RhLa₂CaO₆ in R3̄, rhombohedral, -1.5% biaxial strain parallel to (0001) by PET-OMat-S (machine-learned potential) -> volume per atom 13.8 Å3/atom
Sn₂Ga₂AgLiSe₈ in Imm2, orthorhombic by r²SCAN -> volume per atom 24.0 Å3/atom
CH4N2Te in P21212, at 0.5 GPa by rVV10 -> calculated bandgap 1.61 eV
ZnMn₆GeN₂ in P4/mmm, tetragonal by r²SCAN (remark: doubtful) -> ΔE_f -0.34 eV atom⁻¹
Al₂ScLaO₆ in P4/mmm, tetragonal by r²SCAN -> volume per atom 10.1 Å3/atom
UAsSe in P4/nmm, tetragonal by MN12-SX -> calculated bandgap 0.00 eV [experiment: band gap = 0 eV (PbFCl type, metallic, no gap)]
Sn₃Hf₂S₄Se₆ in P3m1, trigonal by SG4 (remark: doubtful: it includes the strain energy of another functional's geometry) -> ΔE_f -0.80 eV atom⁻¹
L12 FeNi₃ in Pm3̄m, cubic by BLYP -> N(E) within ~0.2 eV of E_F 0.721 states/eV per atom, spin polarization around the Fermi energy -59.68 %, max. atomic spin moment m_s 2.772 Bohr magnetons [experiment: ordered moment = 2.97 μB (Cu3Au type (L1_2), for Fe, 298 K, neutron diffraction and magnetization)]
Nb₂ScYSi₂ in Ima2, orthorhombic by SevenNet-0 (machine-learned potential) -> lowest zone-centre optic mode frequency (negative when imaginary) 63.90 1/cm
Sn₃Ge₁₂Si in R3m, rhombohedral, -1.6% biaxial strain parallel to (0001) by HSE (remark: doubtful) -> E_strain 6.606 meV/atom
IrTl₂Br₅ in P4/mmm, tetragonal by WC (remark: doubtful) -> N(E) within ~0.2 eV of E_F 0.703 states/eV per atom
CuPb4S2Te3 in I4mm by GGA-PBEsol -> ρ_calc 7.798 g/cm³, mean nearest-neighbor separation 2.821 Å, cell parameter a 4.203 Å, unit cell dimension c 32.29 Å, average of the 6 shortest interatomic distances from the Cu site 2.844 Å
Ni₂NbSi₂ in I4/mmm, tetragonal by PBEsol+DMFT -> long-time d-shell moment in the paramagnet (maximum over sites) 0.112 Bohr magnetons, highest instantaneous on-site magnetic moment of the d electrons 1.742 Bohr magnetons, effective mass enhancement 1.171
Zn₃FeSc₄ in P4/mmm, tetragonal by PET-OMat-S (machine-learned potential) -> elastic stiffness coefficient c44 46.44 GPa, VRH Poisson's ratio 0.289, polycrystalline longitudinal elastic wave velocity v_l 5.015 km s⁻¹, polycrystalline shear wave velocity 2.732 km s⁻¹, elastic-constant Debye temperature T_D 346.8 K
MgZnMo2O8 in P2, +0.75% shear strain between [010] and [001] by mBJ (remark: doubtful: the differences between the cells may be largely numerical noise or rounding) -> direction-averaged hole mass m_h (harmonic mean) 2.815 m₀
KO₃Br in P2₁/m, monoclinic by GGA-PBEsol (remark: without LO-TO splitting) -> highest Γ-point phonon frequency 795 1/cm
TiNi6Ge in P4/mmm by HSE -> calculated bandgap 0.00 eV
AgScCaTe₃ in Cmcm, orthorhombic by GGA-PBEsol -> bulk modulus B 46 GPa
CH3Cl3Sn in Pnma by r2SCAN+D3(BJ) -> CBM effective mass 0.74 m₀
Ir₂YGe₂ in P4/nmm, tetragonal by r²SCAN -> ρ_calc 11.59 g/cm³, mean nearest-neighbor separation 2.589 Å, cell parameter a 4.203 Å, unit cell dimension c 10.04 Å, average distance from the Ir site to the atoms in its nearest-neighbour shell 2.468 Å
Ru₄NbTa in P3̄m1, trigonal, in the TaNbCo₄ lattice by GGA-PBEsol -> N(E) within ~0.4 eV of E_F 0.737 states/eV per atom
Ga₂Nb₅TiC₂ in Amm2, orthorhombic, in the Zr₅TiGa₂C₂ lattice by r²SCAN -> N(E) within ~0.2 eV of E_F 0.509 states/eV per atom, Voigt–Reuss–Hill shear modulus 61.13 GPa, E_VRH 138.5 GPa, VRH Poisson's ratio 0.133, polycrystalline longitudinal elastic wave velocity v_l 4.710 km s⁻¹, polycrystalline shear wave velocity 3.066 km s⁻¹
Sc₇InN₈ in R3̄m, rhombohedral by HSE -> calculated lowest direct bandgap 2.220 eV
SnPTe₃ in P2₁/m, monoclinic by TPSS (remark: doubtful: it includes the strain energy of another functional's geometry) -> ΔE_f -0.02 eV atom⁻¹